At the r2SCAN+rVV10 level, a free-standing (110) film of 7 cation layers cut from polar orthorhombic (Pca21) ZrO2 (polar axis c, bare) (remark: this method missed its lab check) shows a cation interlayer relaxation Δd_1,2 vs. bulk (counted from the higher-E_vac surface) of -10.9 %, a cation interlayer relaxation Δd_2,3 vs. bulk (counted from the higher-E_vac surface) of 5.6 %, a cation interlayer relaxation Δd_3,4 vs. bulk (counted from the higher-E_vac surface) of -0.5 %, a cation interlayer relaxation Δd_4,5 vs. bulk (counted from the higher-E_vac surface) of -2.9 %, a cation interlayer relaxation Δd_5,6 vs. bulk (counted from the higher-E_vac surface) of 7.0 % and a cation interlayer relaxation Δd_6,7 vs. bulk (counted from the higher-E_vac surface) of -16.6 %.

At the r2SCAN+rVV10 level, a substrate-free Hf₀.₅Zr₀.₅O₂ film with a thickness of 6 cation layers, cut parallel to the (011) plane of the polar Pca21 crystal (polarization along the c axis, alternating Hf/Zr layers, OH⁻ added to the positive side and H⁺ to the negative side, 1 of each per 37 Å² surface cell) (remark: not checked against measurements) shows a cation layer 1–2 spacing change vs. bulk (layer 1 at the positive polar face) of -23.0 %, a cation layer 2–3 spacing change vs. bulk (layer 1 at the positive polar face) of 12.1 %, a cation layer 3–4 spacing change vs. bulk (layer 1 at the positive polar face) of -4.2 %, a cation layer 4–5 spacing change vs. bulk (layer 1 at the positive polar face) of 6.3 % and a cation layer 5–6 spacing change vs. bulk (layer 1 at the positive polar face) of -10.8 %.

At the r2SCAN+rVV10 level, a free-standing HfO₂ slab (parent phase: antipolar orthorhombic Pbca, orientation: (010), cation layers: 5) (indices in the a, b, c = 10.0, 5.2, 5.0 Å setting, adsorbate-free) (remark: this method missed its lab check) shows a deviation of the cation interplanar spacing d_1,2 from its bulk value (planes indexed from the surface, averaged over the two film surfaces) of -4.2 % and a deviation of the cation interplanar spacing d_2,3 from its bulk value (planes indexed from the surface, averaged over the two film surfaces) of 0.7 %.